Calculated properties

formula  method  remark  energy of the singlet relative to the triplet [kJ/mol]
gaseous Re(SiH2Cl)Cl4  r2SCAN-D4//ωB97X-D3(BJ)  the singlet is spin-contaminated, so the true gap may be twice this; strong spin-orbit coupling is left out  32.9